First-principles data

Compound; Case; Theory; Remark; Result
a bilayer of GaSe-type Ga2SSe (S-Ga-Ga-Se from the bottom) on ZrS2 in AbC AbbA stacking; sites lettered from the bottom, anions in capitals, strained to a common lattice; optB86b-vdW; not checked against measurements; calculated E_gap 0.8 eV
Zn-Hf co-doped wurtzite Al0.67Sc0.33N with 8.33% Zn and 8.33% Hf on the cation sites; relaxed lattice parameters and positions (zero stress), one Al24Sc16Hf4Zn4N48 SQS, no configurational averaging; HSE06 on r2SCAN+rVV10 geometries; this method missed its lab check; calculated E_gap (counting any defect levels) 3.4 eV
In-doped m-ZrO2 (P21/c), 6.25 cat% In, with 1.56% compensating O vacancies; in-plane lattice fixed to the polar phase's (111) plane at +2% biaxial strain, most stable orientation of this phase, one Zr30In2O63 special quasirandom structure; HSE06 on r2SCAN+rVV10 geometries; not checked against measurements; calculated E_gap (counting any defect levels) 4.8 eV
rock salt ZnO with Se on 2.08% of the anion sites; no external stress, supercell composition Zn48O47Se; HSE06 on r2SCAN+rVV10 geometries; this method missed its lab check; calculated E_gap (counting any defect levels) 2.4 eV
polar orthorhombic (Pca21) Hf0.5Zr0.5O2 with Sc on 6.25% of the cation sites and Cl on 3.12% of the anion sites; stress-free, one quasi-random Hf15Zr15Sc2O62Cl2 cell; r²SCAN; not checked against measurements; calculated E_gap (counting any defect levels) 4.4 eV
monoclinic (P21/c) HfO2 with Tb on 6.25% of the cation sites and compensating vacancies on 1.56% of the O sites; stress-free, one quasi-random Hf30Tb2O63 cell; HSE06 on r2SCAN+rVV10 geometries; "not checked against measurements; 4f levels left out"; calculated E_gap (counting any defect levels) 5.4 eV
tetragonal (P42/nmc) HfO2 with Si on 3.12% of the cation sites and Sn on 3.12% of the cation sites; stress-free, one quasi-random Hf30SiSnO64 cell; HSE06 on r2SCAN+rVV10 geometries; "not checked against measurements; the tetragonal cell is distorted, and is tetragonal only on average"; calculated E_gap (counting any defect levels) 5.8 eV
polar orthorhombic (Pca21) Hf0.5Zr0.5O2 with La on 3.12% of the cation sites and H on 1.56% of the anion sites; relaxed lattice parameters and positions (zero stress), one Zr16Hf15LaO63H SQS, no configurational averaging; HSE06 on r2SCAN+rVV10 geometries; not checked against measurements; calculated E_gap (counting any defect levels) 5.6 eV
Lu-substituted polar orthorhombic HfO2 with Lu on 6.25% of cation sites and 1.56% of the O sites vacant to compensate it; biaxially strained (+2%) (111) film, single Hf30Lu2O63 SQS, coherent polarization reversal by exchange of the polar and nonpolar spacer layers; HSE06 on r2SCAN+rVV10 geometries; another path to the same state is lower; calculated E_gap (at the transition state) 5.2 eV
Nd-substituted polar orthorhombic ZrO2 with Nd on 6.25% of cation sites and 1.56% of the O sites vacant to compensate it; (001) layer biaxially strained by -2%, one Zr30Nd2O63 quasirandom cell, no configurational averaging; HSE06 on r2SCAN+rVV10 geometries; "not checked against measurements; 4f levels left out"; calculated E_gap (counting any defect levels) 4.9 eV
HfO2 + 6.25 at.% Gd (cation basis), orthorhombic Pbca, antipolar, with 1.56% of O sites empty to balance the dopant charge; in-plane lattice fixed to the polar phase's (001) plane at 0% biaxial strain, most stable orientation of this phase, one Hf30Gd2O63 special quasirandom structure; PBEsol; "not checked against measurements; 4f levels left out"; calculated E_gap (counting any defect levels) 4.0 eV
polar orthorhombic (Pca21) HfO2 with Ti on 6.25% of the cation sites; in-plane lattice fixed to the polar phase's (001) plane at +2% biaxial strain, most stable orientation of this phase, one Hf30Ti2O64 special quasirandom structure; r²SCAN; not checked against measurements; calculated E_gap (counting any defect levels) 3.5 eV